bare Ta(110), surface Ta atom (bonded to 10 Ta, and to S of the adsorbate; level with the adsorbate-free surface's top heavy atom; one of 3 alike) beside reacted H2S (split into S (on Ta) and 2 × H (on Ta)), coverage 0.81 per nm² by r²SCAN+rVV10 (remark: other products may be lower) => shortest Ta–Ta bond length 2.77 Å, Ta-Ta bond length (max) 3.52 Å, length of the Ta-S bond to the adsorbed species 2.42 Å